First-principles data

Formula & Space group & Case & Functional & Result & experiment \\
\hline
wurtzite ammonium fluoride & - & - & HSE06 & E_f -0.95 eV per atom & formation enthalpy = -464 kJ/mol (solid, 298 K) \\
CrSi8V3 & C222, #21 & no spin & r2SCAN & E_f -0.37 eV per atom & - \\
As6Na5Ni6 & Cmm2, #35 & - & r2SCAN & mean atomic volume 18.7 Å³ per atom & - \\
AsPtSc & Pnma, #62 & - & r2SCAN & total magnetic moment per atom 0.00 μB per atom & - \\
BiZr3 & Pm-3m, #221 & - & r2SCAN & mean atomic volume 23.0 Å³ per atom & - \\
Ba5Ga4Se10 & Fmm2 & - & r2SCAN+rVV10 & mass density 5.42 g/cm3; decomposition energy (negative if stable) 2 meV atom⁻¹; cohesive energy of the solid 4.28 eV per atom & - \\
O4ScW & P-1, #2 & - & HSE06 & calculated minimum direct band gap 2.11 eV & - \\
As2Ba2CoMn2O2 & I4/mmm, #139 & - & HSE06 & calculated minimum direct band gap 1.43 eV & - \\
CuSnTi & P63mc, #186 & - & r2SCAN & E_f -0.24 eV per atom & - \\
GaLiMg6O8 & P4/mmm, #123 & - & HSE06 & calculated energy gap 4.52 eV & - \\
Cs2NbVBr6 & P-3m1 & - & r2SCAN+rVV10 & E_f -1.52 eV per atom & - \\
AlBS3 & C2/c, #15 & - & HSEsol & total magnetic moment per atom 0.00 μB per atom & - \\
hexagonal diamond elemental tin & P63/mmc, #194 & - & r2SCAN & total magnetic moment per atom 0.00 μB per atom & - \\
EuGa3Rh & Cmcm, #63 & - & r2SCAN & E_f -0.69 eV per atom & - \\
GdMn3B2 & P6/mmm & - & r2SCAN & mass density 7.62 g/cm3; cohesive energy of the solid 4.65 eV per atom; DOS at EF 0.73 per eV per atom & - \\
L12 Mn3Sb & Pm-3m, #221 & - & r2SCAN & total magnetic moment per atom 0.79 μB per atom & - \\
B3N3ScU2 & Cmcm, #63 & - & r2SCAN & mean atomic volume 11.2 Å³ per atom & - \\
Br2CsCu & Cmcm, #63 & - & HSE06, on r2SCAN's cells & pressure coefficient of the HSE06 band gap 126.8 meV per GPa & - \\
Si(NH3)H3I & P21/m & - & PBE+D3 & total magnetic moment per atom 0.00 μB per atom & - \\
BaPdS6 & P42/m, #84 & - & HSE06 & calculated minimum direct band gap 1.89 eV & - \\
GeSb2Zr4 & I4/mcm, #140 & - & PBE & mean atomic volume 22.9 Å³ per atom & - \\
sodium hexachlorotitanate(III) & P21/c, #14 & - & PBE & largest local moment 0.80 μ_B; saturation magnetic polarisation Js 0.05 T; ferromagnetic stabilization energy relative to the lowest competing magnetic order 0.0 meV per magnetic atom & - \\
B3CrO6 & Ibam, #72 & - & PBE & total magnetic moment per atom 0.00 μB per atom & - \\
InLuPt2Y & P42/mnm, #136 & - & r2SCAN & E_f -1.18 eV per atom & - \\